compound  system  method  remark  result
amorphous Al2O3 with 7.2 OH per nm²  F atom (bonded to Cl, and to Al of the surface) of intact adsorbed ClF3, coverage 0.90 per nm²  r²SCAN ΔSCF on r²SCAN+rVV10 geometries  not checked against measurements; one small patch, and a learned potential made the glass; the surface is metastable, as it has a lower form; at best metastable, as a reacted form is lower  core-level F 1s binding-energy shift (relative to F bonded to Cl in gaseous ClF3, 1.71 Å from its heavy neighbour) -2.55 eV; initial-state part of the F 1s shift (relative to F bonded to Cl in gaseous ClF3, 1.71 Å from its heavy neighbour) -1.00 eV; final-state (screening) part of the F 1s shift (relative to F bonded to Cl in gaseous ClF3, 1.71 Å from its heavy neighbour) -1.55 eV
surface-hydroxylated m-HfO2(-111) (2.3 OH_t and 2.3 OH_br per nm²)  F atom (bonded to Hf of the surface) of reacted ClF3 (split into ClF2 (on Hf) and F (on Hf)), coverage 0.76 per nm²  PBEsol ΔSCF on r²SCAN+rVV10 geometries  not checked against measurements; other products may be lower  core-level F 1s binding-energy shift (relative to F bonded to Cl in gaseous ClF3, the mean over its unlike such atoms) -4.16 eV
Ir(111), with a quarter layer of O in fcc hollows (2×2)  F atom (bonded to Ir of the surface; F-surface Ir 1.94 Å) of reacted NF3 (split into NO (with O from the slab, with no bond to the surface) and 3 × F (on Ir)), coverage 0.98 per nm²  r²SCAN ΔSCF on r²SCAN+rVV10 geometries  not checked against measurements; other products may be lower  core-level F 1s binding-energy shift (relative to F bonded to N in gaseous NF3, after adding the adsorbate-free surface's work function) -7.29 eV; initial-state part of the F 1s shift (relative to F bonded to N in gaseous NF3, after adding the adsorbate-free surface's work function) -3.19 eV; final-state (screening) part of the F 1s shift (relative to F bonded to N in gaseous NF3, after adding the adsorbate-free surface's work function) -4.10 eV
H-terminated Si(111) (one H per top-layer Si atom)  F atom (in HF, which has no bond to the surface; bonded to H; donating an H bond to F) of reacted XeF2 (split into Xe (with no bond to the surface), F (on Si) and HF (with H from the slab, with no bond to the surface)), coverage 0.87 per nm²  r²SCAN ΔSCF on r²SCAN+rVV10 geometries  not checked against measurements; other products may be lower  core-level F 1s binding-energy shift (relative to F bonded to Xe in gaseous XeF2) -0.13 eV; initial-state part of the F 1s shift (relative to F bonded to Xe in gaseous XeF2) -0.70 eV; final-state (screening) part of the F 1s shift (relative to F bonded to Xe in gaseous XeF2) 0.57 eV
a-SiO2 (4.1 OH/nm²)  F atom (in C2F3O2; bonded to C; one of 3 alike) of the adsorbed product of the step OH* + CF3COOH → O2CCF3* + H2O, coverage 0.69 per nm²  HSE06 ΔSCF on r²SCAN+rVV10 geometries  not checked against measurements; one small patch, and a learned potential made the glass; the surface is metastable, as it has a lower form; the product may have lower forms  core-level F 1s binding-energy shift (relative to F bonded to C in gaseous CF3COOH) -0.55 eV
RuAl(110) (clean surface)  F atom (bonded to Al and 2 Ru of the surface) of reacted SF4 (split into FS (on Ru), F (on Al) and 2 × F (on Al and Ru)), coverage 1.00 per nm²  r²SCAN ΔSCF on r²SCAN+rVV10 geometries  not checked against measurements; other products may be lower  core-level F 1s binding-energy shift (relative to F bonded to S in gaseous SF4, the mean over its unlike such atoms, after adding the adsorbate-free surface's work function) -4.97 eV; initial-state part of the F 1s shift (relative to F bonded to S in gaseous SF4, the mean over its unlike such atoms, after adding the adsorbate-free surface's work function) -1.54 eV; final-state (screening) part of the F 1s shift (relative to F bonded to S in gaseous SF4, the mean over its unlike such atoms, after adding the adsorbate-free surface's work function) -3.43 eV